{"compound": "NaLi2AcP2", "space_group": "P-3m1", "method": "MACE-MPA-0 (machine-learned potential)", "elastic tensor component C44 [GPa]": 39.99, "ν_VRH": 0.209, "aggregate compressional wave velocity V_P [km/s]": 4.787, "polycrystalline transverse sound velocity [km/s]": 2.904, "Debye temperature derived from elastic moduli [K]": 348.9}
{"compound": "MgHgZn2Te4", "space_group": "I-42m", "method": "PET-OMat-S+D3(BJ) (machine-learned potential)", "elastic tensor component C44 [GPa]": 23.34, "ν_VRH": 0.327, "aggregate compressional wave velocity V_P [km/s]": 3.351, "polycrystalline transverse sound velocity [km/s]": 1.698, "Debye temperature derived from elastic moduli [K]": 180.4}
{"compound": "V3ZnC2", "space_group": "P63/mmc", "method": "PET-MAD-S 1.6 (machine-learned potential)", "elastic tensor component C44 [GPa]": 114.0, "ν_VRH": 0.190, "aggregate compressional wave velocity V_P [km/s]": 7.352, "polycrystalline transverse sound velocity [km/s]": 4.548, "Debye temperature derived from elastic moduli [K]": 674.9}
{"compound": "AgHg2InS4", "space_group": "I-42m", "method": "PET-MAD-S 1.6 (machine-learned potential)", "elastic tensor component C44 [GPa]": 17.18, "ν_VRH": 0.404, "aggregate compressional wave velocity V_P [km/s]": 3.354, "polycrystalline transverse sound velocity [km/s]": 1.349, "Debye temperature derived from elastic moduli [K]": 154.9}
{"compound": "BaSrMg4Ag6", "space_group": "P6/mmm", "method": "PET-OMat-S (machine-learned potential)", "elastic tensor component C44 [GPa]": 21.84, "highest Gamma-point phonon wavenumber of the calculated cell [cm^-1]": 258.9, "mixing energy relative to SrMg2Ag3 and BaMg2Ag3 in the P6/mmm structure [meV per atom]": 0.190, "ν_VRH": 0.298, "aggregate compressional wave velocity V_P [km/s]": 3.665, "polycrystalline transverse sound velocity [km/s]": 1.968}
{"compound": "ScRhCu2", "space_group": "P4/mmm", "method": "PET-MAD-S 1.6 (machine-learned potential)", "elastic tensor component C44 [GPa]": 87.81, "ν_VRH": 0.291, "aggregate compressional wave velocity V_P [km/s]": 5.372, "polycrystalline transverse sound velocity [km/s]": 2.918, "Debye temperature derived from elastic moduli [K]": 402.1}
{"compound": "ScHfRhZn", "space_group": "P4mm", "method": "GGA-PBEsol", "elastic tensor component C44 [GPa]": 61.22, "isotropically averaged Drude plasma energy [eV]": 4.345, "ħω_p,ab [eV]": 4.618, "ω_p ∥ c [eV]": 3.738, "ρ_0λ averaged over transport directions [10⁻¹⁶ Ω m²]": 10.96, "ab-plane ρ × λ [10⁻¹⁶ Ω m²]": 9.786}
{"compound": "Nb2PtAu", "space_group": "I4/mmm", "method": "PET-OMat-S (machine-learned potential)", "elastic tensor component C44 [GPa]": 118.1, "ν_VRH": 0.316, "aggregate compressional wave velocity V_P [km/s]": 4.650, "polycrystalline transverse sound velocity [km/s]": 2.412, "Debye temperature derived from elastic moduli [K]": 312.3}
{"compound": "Mn2P", "space_group": "P4/nmm", "method": "SevenNet-l3i5 (machine-learned potential)", "remark": "not the ground state", "elastic tensor component C44 [GPa]": 57.51, "ν_VRH": 0.333}
{"compound": "Sc3Ru2Tl", "space_group": "P4/mmm", "method": "PET-OMAD-S (machine-learned potential)", "elastic tensor component C44 [GPa]": 52.34, "ν_VRH": 0.291, "aggregate compressional wave velocity V_P [km/s]": 4.515, "polycrystalline transverse sound velocity [km/s]": 2.453, "Debye temperature derived from elastic moduli [K]": 311.0}
{"compound": "CrSnO2", "space_group": "P63/mmc", "method": "PET-OMat-S (machine-learned potential)", "elastic tensor component C44 [GPa]": 26.84, "ν_VRH": 0.315, "aggregate compressional wave velocity V_P [km/s]": 5.816, "polycrystalline transverse sound velocity [km/s]": 3.021, "Debye temperature derived from elastic moduli [K]": 418.2}
{"compound": "HfZr3Ag2", "space_group": "P4mm", "method": "PET-OMAD-S (machine-learned potential)", "elastic tensor component C44 [GPa]": 62.50, "ν_VRH": 0.346, "aggregate compressional wave velocity V_P [km/s]": 4.044, "polycrystalline transverse sound velocity [km/s]": 1.960, "Debye temperature derived from elastic moduli [K]": 239.9}
{"compound": "Bi3InSe3Te3", "space_group": "R3m", "method": "PET-MAD-S 1.6+D3(BJ) (machine-learned potential)", "elastic tensor component C44 [GPa]": 7.92, "ν_VRH": 0.394}
{"compound": "Ga3Al3P2Sb4", "space_group": "P3m1", "method": "GGA-PBEsol", "elastic tensor component C44 [GPa]": 25.78, "ν_VRH": 0.273, "hardness (Vickers, empirical estimate) [GPa]": 4.725, "aggregate compressional wave velocity V_P [km/s]": 4.731, "polycrystalline transverse sound velocity [km/s]": 2.644, "Debye temperature derived from elastic moduli [K]": 296.0}
{"compound": "HfTiNS", "space_group": "R3m", "method": "MACE-MPA-0 (machine-learned potential)", "elastic tensor component C44 [GPa]": 97.42, "ν_VRH": 0.258, "aggregate compressional wave velocity V_P [km/s]": 5.900, "polycrystalline transverse sound velocity [km/s]": 3.371, "Debye temperature derived from elastic moduli [K]": 471.1}
{"compound": "KNaAu2Te2", "space_group": "P-3m1", "method": "MACE-MPA-0 (machine-learned potential)", "elastic tensor component C44 [GPa]": 4.41, "ν_VRH": 0.340, "aggregate compressional wave velocity V_P [km/s]": 2.596, "polycrystalline transverse sound velocity [km/s]": 1.279, "Debye temperature derived from elastic moduli [K]": 136.5}
{"compound": "LuSc2AlN4", "space_group": "R3m", "method": "GGA-PBEsol", "elastic tensor component C44 [GPa]": 141.6, "ν_VRH": 0.220, "aggregate compressional wave velocity V_P [km/s]": 7.835, "polycrystalline transverse sound velocity [km/s]": 4.694, "Debye temperature derived from elastic moduli [K]": 697.0}
{"compound": "Rb4LiI5", "space_group": "R-3m", "method": "MACE-MPA-0 (machine-learned potential)", "elastic tensor component C44 [GPa]": 8.15, "ν_VRH": 0.404, "aggregate compressional wave velocity V_P [km/s]": 2.126, "polycrystalline transverse sound velocity [km/s]": 0.852, "Debye temperature derived from elastic moduli [K]": 80.15}
{"compound": "Ba2GaAl", "space_group": "R3m", "method": "HSE", "elastic tensor component C44 [GPa]": 2.51, "ν_VRH": 0.268}
{"compound": "RhCu2Al2", "space_group": "P3m1", "method": "PET-MAD-S 1.6 (machine-learned potential)", "elastic tensor component C44 [GPa]": 52.33, "ν_VRH": 0.326, "aggregate compressional wave velocity V_P [km/s]": 5.547, "polycrystalline transverse sound velocity [km/s]": 2.818, "Debye temperature derived from elastic moduli [K]": 387.5}
{"compound": "Nb4Ru2Mo3", "space_group": "P-3m1", "method": "MACE-MPA-0 (machine-learned potential)", "elastic tensor component C44 [GPa]": 111.1, "ν_VRH": 0.341, "aggregate compressional wave velocity V_P [km/s]": 6.347, "polycrystalline transverse sound velocity [km/s]": 3.118, "Debye temperature derived from elastic moduli [K]": 411.2}
{"compound": "Y2PdN2", "space_group": "I4/mmm", "method": "MACE-MPA-0 (machine-learned potential)", "elastic tensor component C44 [GPa]": 50.71, "ν_VRH": 0.270, "aggregate compressional wave velocity V_P [km/s]": 5.684, "polycrystalline transverse sound velocity [km/s]": 3.191, "Debye temperature derived from elastic moduli [K]": 426.6}
{"compound": "CaSrSeTe", "space_group": "R3m", "method": "PET-MAD-S 1.6 (machine-learned potential)", "elastic tensor component C44 [GPa]": 33.34, "ν_VRH": 0.238, "aggregate compressional wave velocity V_P [km/s]": 4.222, "polycrystalline transverse sound velocity [km/s]": 2.476, "Debye temperature derived from elastic moduli [K]": 258.5}
{"compound": "IrRh2Pt", "space_group": "I-4m2", "method": "SevenNet-l3i5 (machine-learned potential)", "elastic tensor component C44 [GPa]": 139.8, "ν_VRH": 0.348, "aggregate compressional wave velocity V_P [km/s]": 5.037, "polycrystalline transverse sound velocity [km/s]": 2.433, "Debye temperature derived from elastic moduli [K]": 332.4}